Q: What does HSE06 give for Te-site Co in free-standing 2H-MoTe2 single layer (remark: such sites, shapes and spins missed their lab check)?
A: The distance from the Co atom to its nearest neighbour, Mo (charge -1) is 2.56 Å and the Bader charge of the Co atom (charge -1) is 0.10 e.